DFT results

r²SCAN gives the aluminum tantalum oxide AlTaO4 (P2/c) a bulk modulus of 233 GPa.
r²SCAN gives Hg2Zn4TeSSe4 (C2) (+3.6% shear strain between [100] and [010]) (remark: without LO-TO splitting) a highest Γ-point phonon frequency of 290 cm^-1.
WC predicts that HfMnCoGe (F-43m) has a heat of formation of -0.4 eV per atom.
B3PW91 gives ordered Hg0.6Zn0.4Te (I-4m2) (under uniaxial strain of -1.2% in the [001] direction) (remark: doubtful: the k-mesh, or the interpolation on it, may be too coarse) a computed electronic band gap of 0.9 eV.